Relaxed structures from a DFT study of SiH2Cl adsorbed on Si-terminated Mo3Si(110) precovered with 7.4 Br per nm²

They can include metastable forms and reference structures, such as a clean host or a free molecule. Learned potentials proposed many of the starting structures, and made any amorphous part.

A slab (Br10ClH2Mo48Si25), relaxed in rev-vdW-DF2 with the first 32 atoms held:
86
Lattice="11.9807 0 0 -3.9936 11.2955 0 0 0 25" pbc="T T F"
Si 5.99 0 6
Si 9.984 1.412 6
Si 1.997 2.824 6
Si 5.99 4.236 6
Si -1.997 5.648 6
Si 1.997 7.06 6
Si 5.99 8.472 6
Si -1.997 9.884 6
Mo 0.499 0.706 6.865
Mo 3.494 0.706 6.865
Mo -0.499 3.53 6.865
Mo 8.486 3.53 6.865
Mo 4.493 6.354 6.865
Mo 7.488 6.354 6.865
Mo 0.499 9.178 6.865
Mo 3.494 9.178 6.865
Mo 7.987 0.706 7.729
Mo 5.99 2.118 7.729
Mo 3.994 3.53 7.729
Mo 1.997 4.942 7.729
Mo 0 6.354 7.729
Mo -1.997 7.766 7.729
Mo 7.987 9.178 7.729
Mo 5.99 10.589 7.729
Mo 1.498 2.118 8.594
Mo 10.483 2.118 8.594
Mo 6.489 4.942 8.594
Mo 9.485 4.942 8.594
Mo 2.496 7.766 8.594
Mo 5.491 7.766 8.594
Mo -1.498 10.589 8.594
Mo 1.498 10.589 8.594
Si 3.983 1.421 9.412
Si 7.984 2.819 9.448
Si 0.014 4.222 9.427
Si 3.981 5.633 9.42
Si 7.976 7.076 9.425
Si 7.98 11.293 9.416
Si -0.001 8.457 9.459
Si 4.004 9.895 9.45
Mo 9.44 0.643 10.342
Mo 6.545 0.753 10.329
Mo 5.43 3.445 10.322
Mo 1.444 6.269 10.342
Mo -1.452 6.41 10.339
Mo -2.538 9.088 10.306
Mo 6.508 9.283 10.332
Mo 2.557 3.635 10.402
Mo 1.993 0.689 11.071
Mo -0.018 2.098 11.128
Mo 8.015 4.954 11.097
Mo 5.982 6.33 11.096
Mo 3.976 7.765 11.129
Mo 2.004 9.206 11.122
Mo 0.015 10.593 11.138
Mo 9.981 3.538 11.151
Mo 4.383 1.896 12.022
Mo 8.4 7.598 12.047
Mo 7.59 2.186 12.054
Mo 0.336 4.751 12.077
Mo -0.455 7.88 12.12
Mo 7.604 10.794 12.066
Mo 3.689 5.215 12.206
Mo 4.449 10.512 12.275
Si 6.027 4.234 12.646
Si 6.011 8.444 12.63
Si 1.949 2.775 12.709
Si 1.988 7.095 12.675
Si -1.988 9.811 12.683
Si 2.009 11.293 12.845
Si 9.96 1.41 12.858
Si -2.007 5.683 12.853
H 4.215 10.964 14.029
Br 3.365 1.928 14.466
Br -3.181 10.722 14.545
Br 6.944 3.259 14.55
Br 0.689 4.135 14.55
Br 7.25 7.507 14.56
Br 0.737 7.666 14.583
Si 5.188 9.756 14.577
Br 3.912 5.351 14.72
Br 10.148 1.82 15.136
Br 9.716 5.507 15.15
Br 1.685 11.048 15.139
H 6.237 10.348 15.42
Cl 4.039 8.619 15.837

A slab (Br10ClH2Mo48Si25), relaxed in rev-vdW-DF2 with the first 32 atoms held:
86
Lattice="11.9807 0 0 -3.9936 11.2955 0 0 0 25" pbc="T T F"
Si 5.99 0 6
Si 9.984 1.412 6
Si 1.997 2.824 6
Si 5.99 4.236 6
Si -1.997 5.648 6
Si 1.997 7.06 6
Si 5.99 8.472 6
Si -1.997 9.884 6
Mo 0.499 0.706 6.865
Mo 3.494 0.706 6.865
Mo -0.499 3.53 6.865
Mo 8.486 3.53 6.865
Mo 4.493 6.354 6.865
Mo 7.488 6.354 6.865
Mo 0.499 9.178 6.865
Mo 3.494 9.178 6.865
Mo 7.987 0.706 7.729
Mo 5.99 2.118 7.729
Mo 3.994 3.53 7.729
Mo 1.997 4.942 7.729
Mo 0 6.354 7.729
Mo -1.997 7.766 7.729
Mo 7.987 9.178 7.729
Mo 5.99 10.589 7.729
Mo 1.498 2.118 8.594
Mo 10.483 2.118 8.594
Mo 6.489 4.942 8.594
Mo 9.485 4.942 8.594
Mo 2.496 7.766 8.594
Mo 5.491 7.766 8.594
Mo -1.498 10.589 8.594
Mo 1.498 10.589 8.594
Si 3.98 1.423 9.416
Si 0.004 4.224 9.431
Si 3.991 5.63 9.419
Si 7.995 7.069 9.422
Si 4.011 9.893 9.431
Si -3.986 11.281 9.41
Si 7.972 2.829 9.452
Si -0.019 8.454 9.462
Mo 9.431 0.659 10.318
Mo 6.524 0.762 10.326
Mo 1.444 6.272 10.315
Mo -2.538 9.085 10.345
Mo 6.549 9.255 10.321
Mo 5.415 3.447 10.35
Mo 2.572 3.63 10.394
Mo -1.46 6.409 10.402
Mo 1.998 0.693 11.085
Mo -0.029 2.096 11.098
Mo 9.98 3.523 11.149
Mo 8.02 4.958 11.101
Mo 5.988 6.348 11.11
Mo 3.982 7.765 11.086
Mo 2.002 9.205 11.098
Mo 0.021 10.597 11.155
Mo 0.373 4.794 12.027
Mo 4.401 10.505 12.043
Mo 7.588 10.793 12.027
Mo 4.346 1.873 12.111
Mo 7.58 2.178 12.056
Mo 8.316 7.563 12.133
Mo -0.413 7.929 12.141
Mo 3.696 5.229 12.201
Si 6.031 4.254 12.647
Si 2.016 7.092 12.645
Si 1.976 2.737 12.664
Si 5.98 8.47 12.658
Si -1.99 9.831 12.708
Si 9.937 1.372 12.849
Si 6.064 -0.001 12.862
Si 9.981 5.643 12.89
Br 7.045 3.342 14.512
Br 0.873 3.755 14.451
Br 4.873 9.362 14.516
Br -3.257 10.728 14.521
Br 3.769 1.921 14.599
Br 7.696 7.317 14.633
Br 0.861 7.676 14.594
Br 3.92 5.485 14.721
Br 10.064 1.671 15.133
Br 2.015 10.931 15.145
Si -1.836 5.873 15.367
H -0.548 5.215 15.725
H -1.692 7.308 15.728
Cl 8.896 4.982 16.783

A slab (Br10ClH2Mo48Si25), relaxed in rev-vdW-DF2 with the first 32 atoms held:
86
Lattice="11.9807 0 0 -3.9936 11.2955 0 0 0 25" pbc="T T F"
Si 5.99 0 6
Si 9.984 1.412 6
Si 1.997 2.824 6
Si 5.99 4.236 6
Si -1.997 5.648 6
Si 1.997 7.06 6
Si 5.99 8.472 6
Si -1.997 9.884 6
Mo 0.499 0.706 6.865
Mo 3.494 0.706 6.865
Mo -0.499 3.53 6.865
Mo 8.486 3.53 6.865
Mo 4.493 6.354 6.865
Mo 7.488 6.354 6.865
Mo 0.499 9.178 6.865
Mo 3.494 9.178 6.865
Mo 7.987 0.706 7.729
Mo 5.99 2.118 7.729
Mo 3.994 3.53 7.729
Mo 1.997 4.942 7.729
Mo 0 6.354 7.729
Mo -1.997 7.766 7.729
Mo 7.987 9.178 7.729
Mo 5.99 10.589 7.729
Mo 1.498 2.118 8.594
Mo 10.483 2.118 8.594
Mo 6.489 4.942 8.594
Mo 9.485 4.942 8.594
Mo 2.496 7.766 8.594
Mo 5.491 7.766 8.594
Mo -1.498 10.589 8.594
Mo 1.498 10.589 8.594
Si 3.985 1.42 9.41
Si 0.015 4.24 9.439
Si 3.986 5.624 9.415
Si 7.974 7.067 9.414
Si -0.011 8.465 9.445
Si 4.011 9.873 9.434
Si 7.967 11.278 9.418
Si 7.984 2.819 9.464
Mo 6.532 0.753 10.331
Mo 5.462 3.433 10.311
Mo 1.448 6.301 10.332
Mo -1.456 6.403 10.331
Mo -2.562 9.097 10.322
Mo 9.423 0.651 10.352
Mo 2.537 3.596 10.374
Mo 6.544 9.27 10.41
Mo 1.987 0.686 11.089
Mo -0.017 2.106 11.103
Mo 9.986 3.558 11.138
Mo 5.988 6.339 11.078
Mo 3.967 7.737 11.114
Mo 2.001 9.177 11.144
Mo 0.029 10.599 11.084
Mo 8.008 4.947 11.164
Mo 4.406 1.915 12.022
Mo 3.612 5.147 12.036
Mo 8.374 7.552 12.034
Mo 0.386 4.825 12.069
Mo -0.398 7.857 12.051
Mo 4.329 10.441 12.057
Mo 7.489 2.2 12.18
Mo 7.699 10.834 12.176
Si -1.954 9.895 12.645
Si 9.991 1.395 12.711
Si 1.939 2.768 12.735
Si 5.984 4.181 12.68
Si 5.937 8.396 12.725
Si 1.947 7.026 12.85
Si 5.986 0.008 12.858
Si -1.93 5.708 12.87
H 7.377 2.246 14.089
Br 3.357 1.794 14.463
Br 0.652 3.864 14.543
Br 4.72 5.019 14.534
Br 7.459 7.554 14.494
Br -1.002 9.002 14.541
Br 4.703 9.547 14.488
Si 8.898 2.133 14.603
Br 7.911 11.07 14.704
H 9.247 3.507 15.007
Br 2.075 7.241 15.134
Br 1.777 11.004 15.138
Br -1.956 5.739 15.223
Cl 8.743 1.078 16.361

A slab (Br10ClH2Mo48Si25), relaxed in rev-vdW-DF2 with the first 32 atoms held:
86
Lattice="11.9807 0 0 -3.9936 11.2955 0 0 0 25" pbc="T T F"
Si 5.99 0 6
Si 9.984 1.412 6
Si 1.997 2.824 6
Si 5.99 4.236 6
Si -1.997 5.648 6
Si 1.997 7.06 6
Si 5.99 8.472 6
Si -1.997 9.884 6
Mo 0.499 0.706 6.865
Mo 3.494 0.706 6.865
Mo -0.499 3.53 6.865
Mo 8.486 3.53 6.865
Mo 4.493 6.354 6.865
Mo 7.488 6.354 6.865
Mo 0.499 9.178 6.865
Mo 3.494 9.178 6.865
Mo 7.987 0.706 7.729
Mo 5.99 2.118 7.729
Mo 3.994 3.53 7.729
Mo 1.997 4.942 7.729
Mo 0 6.354 7.729
Mo -1.997 7.766 7.729
Mo 7.987 9.178 7.729
Mo 5.99 10.589 7.729
Mo 1.498 2.118 8.594
Mo 10.483 2.118 8.594
Mo 6.489 4.942 8.594
Mo 9.485 4.942 8.594
Mo 2.496 7.766 8.594
Mo 5.491 7.766 8.594
Mo -1.498 10.589 8.594
Mo 1.498 10.589 8.594
Si 4.013 1.401 9.411
Si 7.983 2.808 9.417
Si 0.009 4.27 9.437
Si 7.993 7.056 9.413
Si -0.007 8.453 9.418
Si 3.977 9.891 9.426
Si 3.99 5.644 9.458
Si 7.968 11.294 9.454
Mo 5.438 3.447 10.316
Mo 2.535 3.583 10.327
Mo -2.573 9.116 10.302
Mo 6.523 9.243 10.344
Mo 9.409 0.624 10.352
Mo 6.576 0.799 10.392
Mo 1.474 6.3 10.388
Mo -1.445 6.417 10.368
Mo 1.999 0.722 11.132
Mo 0.033 2.139 11.1
Mo 9.979 3.517 11.104
Mo 7.969 4.93 11.09
Mo 5.986 6.384 11.103
Mo 1.991 9.163 11.127
Mo -0.017 10.579 11.066
Mo 4.012 7.782 11.159
Mo 4.336 1.958 12.013
Mo 8.345 7.624 12.011
Mo -0.374 7.948 12.041
Mo 0.414 4.745 12.102
Mo 3.533 5.023 12.072
Mo 4.341 10.367 12.119
Mo 7.587 10.688 12.102
Mo 7.682 2.406 12.207
Si 10.024 1.444 12.653
Si 5.98 4.267 12.652
Si 9.982 5.571 12.72
Si -2.074 9.875 12.674
Si 1.952 11.243 12.679
Si 1.975 7 12.849
Si 2.019 2.837 12.862
Si 6.043 8.487 12.859
Br 8.62 6.478 14.43
Br 4.768 0.97 14.466
Br -0.915 8.966 14.547
Br 10.994 0.52 14.553
Br -0.487 4.682 14.564
Br 4.813 4.813 14.593
Br 3.761 10.491 14.611
Br 7.873 2.684 14.727
Br 1.892 2.386 15.128
Si 2.344 7.39 15.194
Br 6.19 8.329 15.188
H 3.79 7.655 15.329
H 1.51 8.518 15.689
Cl 1.986 5.817 16.503

A slab (Br10ClH2Mo48Si25), relaxed in rev-vdW-DF2 with the first 32 atoms held:
86
Lattice="11.9807 0 0 -3.9936 11.2955 0 0 0 25" pbc="T T F"
Si 5.99 0 6
Si 9.984 1.412 6
Si 1.997 2.824 6
Si 5.99 4.236 6
Si -1.997 5.648 6
Si 1.997 7.06 6
Si 5.99 8.472 6
Si -1.997 9.884 6
Mo 0.499 0.706 6.865
Mo 3.494 0.706 6.865
Mo -0.499 3.53 6.865
Mo 8.486 3.53 6.865
Mo 4.493 6.354 6.865
Mo 7.488 6.354 6.865
Mo 0.499 9.178 6.865
Mo 3.494 9.178 6.865
Mo 7.987 0.706 7.729
Mo 5.99 2.118 7.729
Mo 3.994 3.53 7.729
Mo 1.997 4.942 7.729
Mo 0 6.354 7.729
Mo -1.997 7.766 7.729
Mo 7.987 9.178 7.729
Mo 5.99 10.589 7.729
Mo 1.498 2.118 8.594
Mo 10.483 2.118 8.594
Mo 6.489 4.942 8.594
Mo 9.485 4.942 8.594
Mo 2.496 7.766 8.594
Mo 5.491 7.766 8.594
Mo -1.498 10.589 8.594
Mo 1.498 10.589 8.594
Si 4.004 1.424 9.413
Si 7.985 2.83 9.43
Si 0.014 4.236 9.448
Si 3.997 5.642 9.417
Si 7.986 7.084 9.414
Si -0.007 8.465 9.438
Si -3.993 11.29 9.413
Si 4.002 9.891 9.463
Mo 6.562 0.759 10.32
Mo 2.566 3.619 10.343
Mo 1.461 6.304 10.341
Mo -1.442 6.401 10.325
Mo 6.52 9.275 10.323
Mo 9.433 0.643 10.358
Mo 5.428 3.45 10.365
Mo -2.546 9.1 10.361
Mo 2.003 0.716 11.091
Mo -0.026 2.106 11.099
Mo 9.988 3.53 11.143
Mo 8.021 4.964 11.096
Mo 5.988 6.354 11.084
Mo 0.015 10.589 11.081
Mo 3.974 7.758 11.164
Mo 2.002 9.17 11.169
Mo 7.624 2.236 12.03
Mo 8.374 7.543 12.027
Mo -0.397 7.863 12.048
Mo 7.587 10.808 12.045
Mo 4.309 1.9 12.07
Mo 0.407 4.844 12.067
Mo 3.659 5.156 12.109
Mo 4.408 10.448 12.261
Si 1.998 2.804 12.669
Si 6.043 4.286 12.689
Si 5.979 8.519 12.68
Si -1.973 9.938 12.714
Si 2.061 11.294 12.727
Si -1.945 5.673 12.85
Si 9.952 1.4 12.868
Si 1.945 7.031 12.867
Br 4.697 0.932 14.515
Br 7.223 3.267 14.466
Br 0.993 3.786 14.541
Br 7.252 7.645 14.499
Br -0.802 8.826 14.5
Br -3.427 10.96 14.499
Br 4.274 5.018 14.614
Si 4.628 10.087 14.854
Br 10.158 1.888 15.101
Br 9.906 5.509 15.142
Br 1.979 7.335 15.148
H 4.279 8.662 15.137
H 5.986 10.299 15.422
Cl 3.394 11.103 16.228

A slab (Br10Mo48Si24), relaxed in rev-vdW-DF2 with the first 32 atoms held:
82
Lattice="11.9807 0 0 -3.9936 11.2955 0 0 0 25" pbc="T T F"
Si 5.99 0 6
Si 9.984 1.412 6
Si 1.997 2.824 6
Si 5.99 4.236 6
Si -1.997 5.648 6
Si 1.997 7.06 6
Si 5.99 8.472 6
Si -1.997 9.884 6
Mo 0.499 0.706 6.865
Mo 3.494 0.706 6.865
Mo -0.499 3.53 6.865
Mo 8.486 3.53 6.865
Mo 4.493 6.354 6.865
Mo 7.488 6.354 6.865
Mo 0.499 9.178 6.865
Mo 3.494 9.178 6.865
Mo 7.987 0.706 7.729
Mo 5.99 2.118 7.729
Mo 3.994 3.53 7.729
Mo 1.997 4.942 7.729
Mo 0 6.354 7.729
Mo -1.997 7.766 7.729
Mo 7.987 9.178 7.729
Mo 5.99 10.589 7.729
Mo 1.498 2.118 8.594
Mo 10.483 2.118 8.594
Mo 6.489 4.942 8.594
Mo 9.485 4.942 8.594
Mo 2.496 7.766 8.594
Mo 5.491 7.766 8.594
Mo -1.498 10.589 8.594
Mo 1.498 10.589 8.594
Si 3.989 1.419 9.428
Si 7.973 2.84 9.432
Si 0.014 4.22 9.433
Si 3.998 5.641 9.429
Si 7.985 7.067 9.422
Si -0.01 8.458 9.45
Si 4.003 9.898 9.45
Si -3.991 11.288 9.422
Mo 9.439 0.643 10.338
Mo 6.535 0.792 10.317
Mo 1.452 6.268 10.316
Mo -1.452 6.417 10.338
Mo -2.532 9.094 10.317
Mo 6.526 9.261 10.318
Mo 5.393 3.438 10.37
Mo 2.593 3.622 10.37
Mo 2.001 0.71 11.107
Mo -0.03 2.1 11.097
Mo 9.984 3.53 11.143
Mo 8.017 4.96 11.097
Mo 5.986 6.35 11.107
Mo 3.989 7.765 11.149
Mo 1.997 9.178 11.078
Mo 0.004 10.59 11.148
Mo 7.627 2.252 12.032
Mo 0.361 4.808 12.032
Mo 8.397 7.592 12.047
Mo 7.58 10.763 12.047
Mo -0.448 7.894 12.121
Mo 4.442 10.461 12.121
Mo 4.302 1.848 12.237
Mo 3.685 5.211 12.236
Si 1.958 2.802 12.659
Si 6.03 4.258 12.659
Si 1.969 7.075 12.672
Si 5.999 8.546 12.707
Si -2.004 9.81 12.707
Si 2.024 11.279 12.673
Si 9.961 1.37 12.855
Si -1.972 5.689 12.856
Br 7.097 3.3 14.503
Br 0.89 3.759 14.503
Br 7.169 7.603 14.539
Br -3.171 10.752 14.54
Br 0.796 7.736 14.616
Br 3.196 10.621 14.616
Br 4.073 1.645 14.756
Br 3.915 5.411 14.755
Br 10.112 1.598 15.144
Br 9.856 5.46 15.145
